Computed values

Calculations on CaCr2S4 (P2/m) (spins parallel) with HSE06 yield a net spin moment of 0.86 μB per atom.
With r2SCAN, we obtain for Bi3InSTe5 (Cm) (remark: doubtful) an electron effective mass m* of 0.19 m_e.
With WC, we obtain for CaSiS3 (Pm-3m) a Poisson's ratio from the Hill-averaged bulk and shear moduli of 0.276, a polycrystalline longitudinal sound velocity of 6.819 km s⁻¹, a vt (polycrystal) of 3.796 km s⁻¹ and an elastic Debye temperature θD of 470.8 K.
Calculations on Al3Np (Pm-3m) (+1.5% axial strain in the [110] direction) with PBEsol (remark: not the ground state; without LO-TO splitting) yield an ω_max(Γ) of 278 cm⁻¹.
Calculations on Pt7Cr (I4/mmm) with PBEsol yield a formation energy per atom of -0.13 eV per atom.
Calculations on Tc3Si2Te6 (P-31c) with PBEsol (remark: doubtful: a missing or small moment may come from starting with too little spin, or none) yield a density of states N(E) averaged over approximately EF ± 0.4 eV of 0.690 states/eV per atom.
With rev-vdW-DF2, we obtain for PTeF3 (Pmn21) (at a pressure of 8 GPa) a directionally averaged hole effective mass (harmonic mean) of 0.744 m_e.
Calculations on SnAlAg4Sb2 (P-4m2) with HSEsol yield a density of states N(E) averaged over approximately EF ± 0.2 eV of 0.242 states/eV per atom.